DFT results

Boltzmann equation in PET-OMat, on a structure that the potential relaxed and DFT didn't predicts that MgMo2O4 [Fd-3m] (temperature: 300) (remark: without scattering by spins) has a lattice thermal conductivity along the b axis at 300 K from the Boltzmann transport equation with a machine-learning potential of 42.86 W/mK and a lattice thermal conductivity κL in the c direction at 300 K from the phonon BTE with a machine learning interatomic potential of 42.86 W/mK.

Boltzmann equation in PET-OMat, on a structure that the potential relaxed and DFT didn't predicts that spinel nickel germanate (temperature: 300) (remark: without scattering by spins) has a lattice thermal conductivity along the b axis at 300 K from the Boltzmann transport equation with a machine-learning potential of 28.22 W/mK and a lattice thermal conductivity κL in the c direction at 300 K from the phonon BTE with a machine learning interatomic potential of 28.22 W/mK.